Computed values

CN* → C* + N* on Rh(100) was studied in optB88-vdW//rev-vdW-DF2 (remark: not checked against measurements), where its reaction energy E_rxn, non-interacting separate adsorbates equals -0.42 eV.

Within r2SCAN, an O atom (bonded to 2 In and 2 Ga; 3.22 Å from the defect) at interstitial H (charge -1; as H on metal; nearest metals Zn at 1.7 Å, Zn at 1.8 Å, Ga at 3.1 Å, Zn at 3.1 Å and Ga at 3.2 Å) in amorphous multicomponent oxide with In, Ga and Zn cations in a mole ratio of 3:2:1 (remark: such values missed their lab check; a learned potential made the glass; usually not the lowest form at this charge) is found to have an electric quadrupole coupling constant C_Q of the O-17 nucleus of 3.02 MHz and an asymmetry parameter η of the electric field gradient tensor of 0.40.

Within r²SCAN on r²SCAN+rVV10 geometries, a C atom (in a molecule with no bond to the surface; bonded to 3 C) of intact adsorbed benzaldehyde on H-covered Ru(0001) (θ = 1 ML, fcc sites) (coverage = 0.99/nm2) is found to have an initial-state Bader charge of C (no core hole) of -0.07 e.

Within PW6B95-D3(BJ)//ωB97X-D3(BJ), the gas-phase reaction MoCp2 + B(OH)(OSiH3)2 → MoH(OB(OSiH3)2)Cp2 (second reactant: a molecular model of boron's hydroxyl; surface modeled: silica) (remark: not checked against measurements) is found to have a ΔH‡ (298 K, singlet path, vs. separated reactants) of 29.1 kJ mol⁻¹.

wurtzite GaN with 8.33% of the anions replaced by P (σ = 0, Ga48P4N44 supercell) was studied in r²SCAN+rVV10 (remark: this method missed its lab check), where its ε_xx^∞ (x ⊥ c) equals 5.84 and its out-of-plane optical dielectric constant (parallel to c) equals 6.14.

Within RPBE on rescaled r²SCAN geometries, a freestanding (010) thin film (t = 0.86 nm) of orthorhombic palladium monosilicide (Pnma) (5-monolayer film, J ∥ [100], 300 K) (remark: not checked against measurements) is found to have a ballistic conductance per unit width for a Fermi level shift of -0.2 eV of 5.82 G₀/nm, a ballistic conductance per unit width for a Fermi level shift of -0.1 eV of 5.91 G₀/nm, a ballistic conductance per unit width for a Fermi level shift of +0.1 eV of 5.01 G₀/nm and a ballistic conductance per unit width for a Fermi level shift of +0.2 eV of 4.06 G₀/nm.

Within HSE06 ΔSCF on r²SCAN+rVV10 geometries, a Cl atom (in Cl2Si; bonded to Si; one of 2 alike) of the adsorbed product of the step SiCl3* → SiCl2* + Cl* (earlier: Si2Cl6 dissociates at its bond to SiCl3; SiCl3 = trichlorosilyl) on bare wurtzite ZnO(10-10) (coverage 0.75 per nm²) (remark: its lab check passed, but had no case like this; the product may have lower forms) is found to have a Cl 2p3/2 binding energy (referenced to the vacuum level of the adsorbate-free surface, calibrated to one measured line) of 205.58 eV.

One HF molecule in GeS2 in the amorphous state (diffusion bottleneck in a single cell, its center 2.71 Å from the closest atom of the guest-free glass, closest contact d(H–S) = 2.42 Å) was studied in transition-state theory on r²SCAN+rVV10 (remark: not checked against measurements; a learned potential made the glass; uncertain by an order of magnitude or more; a real film may be far more permeable), where its log₁₀[P/(mol m⁻¹ s⁻¹ Pa⁻¹)] (that cell, dilute gas, 200 °C) equals -12.8 and its log₁₀[P/(mol m⁻¹ s⁻¹ Pa⁻¹)] (that cell, dilute gas, 400 °C) equals -13.0.

The metal atom (of those within 4 Å) whose 1s level changes most at interstitial H (charge +1) in amorphous Ga-Zn oxide (Ga:Zn = 2:1) was studied in HSE06 ΔSCF on r²SCAN geometries (remark: not checked against measurements; a learned potential made the glass; some sites include a lasting rearrangement of the glass), where its site-to-site variation (1σ) in the Ga 2p core-level shift across the 19 sites where the atom in question is Ga equals 0.34 eV and its site-to-site variation (1σ) in the Zn 2p core-level shift across the 13 sites where the atom in question is Zn equals 0.34 eV.

Within r2SCAN, interstitial H (charge +1) in a-InGaZnO4 (low density, 5.24 g/cc) (remark: not checked against measurements; a learned potential made the glass; with the core hole its sign may differ; some sites aren't minima in HSE06; some sites include a lasting rearrangement of the glass) is found to have an O 1s initial-state core-level shift, 1σ across 36 sites, per-site mean over non-hydroxyl O within 4 Å of the defect, relative to the same atoms without the defect of 0.08 eV.

An O atom (bonded to 3 Ga; 2.70 Å from the defect) at an O vacancy with one H 2.9 Å away (charge -1; as H on metal; the missing O was bonded to 3 Ga; the metals nearest to the vacant site are Ga at 1.3 Å, Ga at 1.6 Å, Ga at 2.6 Å, Ga at 3.5 Å and Ga at 3.5 Å) in Ga2O3 in the amorphous state was studied in r2SCAN (remark: not checked against measurements; a learned potential made the glass; metals trap two of the electrons; without the cell's charged background, about 0.2 eV higher per unit of positive charge; with the core hole its sign may differ), where its O 1s binding energy shift without final-state effects, relative to the O average in the defect-free film equals 0.10 eV and its defect-induced initial-state shift in the O 1s binding energy of the same atom equals -0.02 eV.

Within RPBE//r²SCAN+rVV10, the etch step (*O)2SiF2 + Cl2(g) → (*O)SiClF2 + *OCl (Cl2 breaking the Si-O back bond; once the site has reacted with 1 HF) on a-SiO2 surface with OH coverage of 4.1 nm⁻² (reacting Si: initial d(Si-F) = 1.57, 1.58 Å, d(Si-O) = 1.60, 1.61 Å, 1.60 Å bond broken, 1.45 nm² supercell) (remark: r2SCAN+rVV10 missed its lab check on barriers; a higher saddle may lie on the way; a lower path may exist; a spin crossing wasn't calculated; one patch of a glass that a learned potential made; one site of one small amorphous model; the surface is metastable, as it has a lower form) is found to have an intrinsic activation barrier (referenced to the adsorbed reactants) of 3.48 eV, a ΔE_TS vs. isolated reactants of 3.58 eV, an E_a (reverse) of 2.20 eV and an overall E_a (max. rise from any state to a later state) of 3.58 eV.

Within r²SCAN+rVV10, the ligand transfer F* + TiCl4 → Cl* + TiFCl3, which hands Cl to a top Sn atom (originally bonded to 5 O and 1 F) on fluorinated (110) face of rutile-phase SnO2 carrying 9.3 fluorine atoms per square nanometer (1.29 nm^2 surface supercell) (remark: sensitive to the slab's thickness) is found to have a change in zero-point energy from the adsorbed state to the transition state of 0.00 eV, a ZPE correction to E_TS (referenced to separated reactants) of 0.02 eV, a ΔZPE of adsorption before reaction of 0.02 eV and a zero-point correction to ΔE_r, non-interacting reactants to non-interacting products of 0.00 eV.

Within r²SCAN molecular dynamics, the recoil ejection of HfF from the surface of monoclinic HfO2(-111) after fluorination to a coverage of 18.3 F/nm² (collective outward-normal kick to HfF including bridging ligands, 4 Hf-O, 3 Hf-F and 1 F-Hf surface bonds, Hf 2.72 Å below the highest atom, 1.31 nm² cell, 0 K) (remark: not checked against measurements; may be off, as the trajectory didn't conserve energy well) is found to have an estimated kinetic energy of outward center-of-mass motion of escaped HfF2O for a recoil of 22.25 eV of 1.09 eV.

Germanium replacing hafnium in HZO (Pc) (net spin moment: 1 μB for charge -1, 0 μB for charge -2) was studied in DD-r²SCAN (remark: one charge is never the lowest (negative U); such barriers missed their lab check, and real ones can be far lower), where its ΔE_b for electron capture, q = -1 (classical, from potential energy curves along the configuration coordinate) equals 0.22 eV and its Marcus electron-capture barrier, q = -1 equals 0.16 eV.

an isolated Co adatom on Cu(100) with 25% Ag in the top layer was studied in PBEsol (remark: not checked against measurements; the added element's arrangement is assumed), where its lowest-barrier direction's hop activation energy equals 0.783 eV and its adatom–substrate atom exchange barrier equals 0.456 eV.

Within rev-vdW-DF2, Mo(N(CH3)2)4 coadsorbed with 5.4 Si per nm² on Mo(321) (cell cross-section 1.67 nm^2) is found to have a sum of net atomic Bader charges over the adsorbate of 0.37 e, a ΔΦ (after minus before adsorption) of -1.53 eV and a highest harmonic vibrational frequency of the adsorbate of 3028 cm⁻¹.

Within ωB97X-D3(BJ), the reactant complex of the gas-phase protolysis ScCp2Cl + HCl → ScCpCl2 + CpH (spin singlet) is found to have a S − S(separated reactants) at 298 K and 1 bar of -147.8 J/(mol K), a chlorine–hydrogen interatomic distance for the additional bond joining the reactants of 1.95 Å, a MBO(Cl–H) for the additional bond between reactants 1 and 2 of 0.17 and a Hirshfeld partial charge summed over the first reactant's atoms of -0.07 e.

The reaction O-Ta(NMe2)4* + H2O → O-Ta(NMe2)3(OH)* + HNMe2 (co-reactant's ligand exchange; following O-H* + Ta(NMe2)5 → O-Ta(NMe2)4* + HNMe2; the grafted Ta is bonded to two O of the surface) on hydroxylated m-ZrO2(001) with 7.5 bridging OH per nm² (slab area 1.07 nm² per cell) was studied in r²SCAN+rVV10 (remark: the saddle covers only a later part of the step; charges from the smooth valence density), where its Bader charge on the reacting Zr atom in the transition state equals 2.64 e, its Bader charge on the reacting Ta atom in the transition state equals 2.77 e and its Bader charge on the reacting N atom in the transition state equals -1.17 e.

a zero-bias junction of w-Al0.67Sc0.33N(0001) with Si-terminated CoSi2(111) on both sides (8 cation planes thick, ordered alloy with zigzag chains of the rarer cation, fluorite-type CoSi2 strained to fit the film, abrupt single-domain model, polarized from bottom to top, with one N vacancy in the outermost layer at the bottom interface, one per 83 Å², neutral cell) was studied in RPBE on r²SCAN+rVV10 geometries (remark: not checked against measurements; an electrode reconstructed), where its uncorrected vacancy formation energy referenced to N2 at 0 K equals 1.81 eV.

Within HSE06, a pair made of yttrium replacing aluminum and titanium replacing aluminum in wurtzite aluminum nitride (P63mc) (most stable geometry for each charge state) (remark: not checked against measurements) is found to have a defect level E(+1/0) − E_v, hydrostatic strain with ΔV/V₀ = -1.5% of 3.574 eV, a defect level E(+1/0) − E_v, hydrostatic strain with ΔV/V₀ = +1.5% of 3.504 eV, a thermodynamic transition level ε(+1/0) relative to the valence band maximum under -2% biaxial strain in the (001) plane of 3.892 eV, a thermodynamic transition level ε(+1/0) relative to the valence band maximum under +2% biaxial strain in the (001) plane of 3.188 eV, an ε(+1/0) − E_VBM for the lowest-energy orientation under [100] uniaxial stress at -1% strain of 3.607 eV and an ε(+1/0) − E_VBM for the lowest-energy orientation under [100] uniaxial stress at +1% strain of 3.465 eV.

The reaction As-Se + NH3 → As-NH2 + H-Se of one molecule with one As-Se bond in As2Se3 in the amorphous state (for cleavage of one 2.43 Å bond chosen for its low transition- and final-state energies, with attack on As bound to 3 Se and the leaving Se bridging 2 As at 91°) was studied in PBE0-D3(BJ) on r²SCAN+rVV10 geometries (remark: barely checked against measurements; a learned potential made the glass; probably about 0.2 eV too low, to judge by coupled cluster on molecules), where its E(TS) − E(free molecule) − E(empty glass) equals 0.68 eV and its activation barrier ΔE‡ referenced to the molecule's most stable precursor state at the bond equals 1.00 eV.

the fourth transition state in the aqueous cleavage of the Si-O bond of Si(OH)F2-OH by water (helped by H3PO4) (3 further explicit waters, etchant at 1 mol/L, associative path; at this point: Si-O breaks) was studied in B3LYP-D4/C-PCM, where its internuclear distance of the scissile Si–O bond to the leaving group equals 2.785 Å and its unsigned wavenumber of the imaginary mode equals 80 cm⁻¹.

Within HSE06 on r²SCAN geometries, Ge (Fd-3m) with S on 0.781% of the Ge sites (3.4×10²⁰ cm⁻³) (periodic array of neutral dopants, at the undoped r2SCAN lattice, no spin-orbit coupling, conduction band edge taken at L) (remark: not checked against measurements; the band edge that is followed isn't the host's outermost in this method; its carriers are neither clearly free nor bound) is found to have a calculated change in the gap between the host-like VBM and CBM on doping of 0.040 eV.